Simulation summary

SnGaInZnN<sub>4</sub> (space group P-42<sub>1</sub>m) / r²SCAN / net moment: 0.00 μB/atom
SnW<sub>9</sub>Ta<sub>2</sub> (space group I4/mmm) / r²SCAN / energy of formation: -0.03 eV/atom
Be<sub>2</sub>PoTe (space group I-42d) / r²SCAN / bulk modulus: 55 GPa
OsReSi<sub>2</sub>P (space group Pbcn), (201) surface / r²SCAN / surface energy: 2.29 J/m2
Be5Sb2Te4 (space group I41/amd), (101) surface / r²SCAN+rVV10 / work function: 5.04 eV
Mn<sub>4</sub>Ca<sub>33</sub>GeO<sub>38</sub> (space group R3) / r²SCANh (remark: the magnetic order is undecided) / net moment: 0.00 μB/atom
Ti<sub>4</sub>Cu<sub>3</sub>LaO<sub>12</sub> (space group Immm) / HSE06 / largest atomic moment: 0.74 μB / magnetisation: 0.11 T / lead of parallel spins over the best other order: 1 meV per magnetic atom
Pd<sub>4</sub>Fe<sub>4</sub>B (space group I4/mmm) / r²SCAN / largest atomic moment: 3.39 μB / magnetisation: 1.26 T / size of the spin polarisation at Fermi level: 61 % / lead of parallel spins over the best other order: 34 meV per magnetic atom
LaF<sub>3</sub> (space group Pnma) / HSE06 / calculated band gap: 9.74 eV; vs experiment: LaF3 (P-3c1): band gap = 9.7 eV
PaOI<sub>3</sub> (space group Cmcm), Zr replacing Pa (ZrPa) / r²SCAN+rVV10, against HSE06's band edges / defect's deepest level, from the nearer band edge: 0.61 eV / dopant acceptor level above the valence-band top: 0.61 eV
RuRb<sub>2</sub>Br<sub>6</sub> (space group Fm-3m) / r²SCAN+rVV10 / net moment: 0.00 μB/atom
Zn<sub>2</sub>Rh<sub>4</sub>Hf (space group Cmmm) / r²SCAN / volume: 14.4 Å³/atom